Calculations on the recoil ejection of HfF from the surface of reconstructed, initially unterminated m-HfO$_2$(001) with 2 F substituting for each O (5.7 per nm²) (Hf at z$_{top}$ − 1.69 Å (z$_{top}$ = highest atom), HfF kicked as one unit along the outward normal, bonded to the surface via 3 Hf-O and 3 Hf-F, A = 1.06 nm², T = 0 K) with DFT (r2SCAN) yield an avg. Bader charge (bonded O neighbors, pre-kick) of -1.33 e.